Simulation summary

r2SCAN+rVV10 gives the reaction Ru(EtCp)2 → C14H17Ru* + H* (by C-H scission; Ru(EtCp)2 = bis(ethylcyclopentadienyl)ruthenium) at a full inhibitor layer of methoxytrimethylsilane (bound by SiMe3(OMe) → SiC4H11O* + ½ H2; 2.5 per nm²), less one molecule per cell, on clean Ru(0001) surface (1.57 nm² supercell) a Bader charge on the reacting Ru atom in the transition state of 0.08 e, a Bader charge on the reacting C atom in the transition state of -0.24 e and a Bader charge on the reacting H atom in the transition state of 0.02 e.